First-principles data

Compound; Space group; System; measured; Theory; Remark; Result
monoclinic ZrSn₂GeO₈; Pm, #6; -; -; rSCAN; doubtful: it includes the strain energy of another functional's geometry; formation energy referenced to the P2/m phases of Sn₃GeO₈ and Zr₃GeO₈ 4.634 meV atom⁻¹
CuAu-I-type Ga₂SbAs; -; -; -; PET-OMAD-S (machine-learned potential); -; "VRH shear modulus G 32.73 GPa; polycrystalline Young's modulus (Hill) 81.55 GPa; formation energy referenced to the F-43m phases of GaSb and GaAs 23.11 meV atom⁻¹"
trigonal Ga₄B₂P₅Sb; P3m1, #156; Hg_Ga center (site 2 of 4), 1 in 16; -; DFT-PBEsol; -; electronic DOS in a window of about ±0.4 eV centered on the Fermi energy 0.100 states/eV per atom
(100) orthorhombic In₂GaNAs₂ surface; Imm2, #44; 3.8 Å film; -; PBE+D4; -; electron affinity (EA) 3.75 eV
monoclinic hafnium titanate (HfTiO₄); C2/m, #12; -; HfTiO4 (orthorhombic, Pbcn): optical gap = 3.42 eV (film, as deposited, indirect allowed transition, XPS Hf:Ti 0.48:0.52, optical absorption); B3LYP; -; calculated band-gap energy 4.58 eV
(11-20) trigonal ScInAl₂N₄ surface; P3m1, #156; 8.3 Å film; -; DFT-PBEsol; -; "mean nearest-neighbour distance 1.931 Å; film thickness measured between the outermost atomic centers 7.070 Å; separation of the closest pair of atoms 1.791 Å"
2H-tin(IV) sulfide; P-3m1, #164; sheet, 1 layer; SnS2 (P-3m1): electron affinity = 4.16 eV (single crystal, 300 K, slight surface contamination, possible band bending, XPS and IPES); PBEsol+D3(BJ); -; electron affinity (EA) 5.15 eV
hexagonal NbWS₄; P-6m2, #187; neutral V_Nb center, 24-atom cell; -; DFT-PBE; -; electronic DOS in a window of about ±0.4 eV centered on the Fermi energy 0.273 states/eV per atom
TaNb3AsP3; Cm; (010) surface, 6.7 Å film; -; PET-MAD-S 1.6 (machine-learned potential); -; surface energy σ 2.61 J/m2
orthorhombic TiRu₂NbO₈; Cmmm, #65; neutral Hᵢ center, 24-atom cell; -; DFT-HSE06; -; "total spin magnetic moment of the cell 5 μ_B; highest spin moment of any atom 0.940 μ_B"
AgCuNiSn; F-43m; Al substituting for Sn, 1 in 8; -; PET-OMAD-S (machine-learned potential); -; substitution energy -0.46 eV
(110) orthorhombic Ru₂CoCu surface; Pmmm, #47; 8.4 Å film; -; DFT-PBEsol; doubtful; electronic DOS in a window of about ±0.2 eV centered on the Fermi energy 1.489 states/eV per atom
TiAg3; Pm-3m; (111) surface, 7.1 Å film; -; DFT-PBEsol; -; "mean nearest-neighbour distance 2.846 Å; film thickness measured between the outermost atomic centers 4.665 Å; separation of the closest pair of atoms 2.840 Å"
cubic cesium hexabromoselenate (Cs₂SeBr₆); Fm-3m, #225; Ca_Cs center, 1 in 8; -; DFT-r2SCAN; -; "⟨dNN⟩ (dopant site, 12-fold coordination) 3.684 Å; relative variation of the volume per atom -1.541 %"
cubic scandium (Sc); Fm-3m, #225; Ta_Sc center, 1 in 27; -; DFT-PBE; -; electronic DOS in a window of about ±0.4 eV centered on the Fermi energy 1.778 states/eV per atom
(11-20) WC-type niobium mononitride surface; -; 7.4 Å film; NbN (phase not stated): work function = 3.92 eV; DFT (LDA); -; work function φ 4.34 eV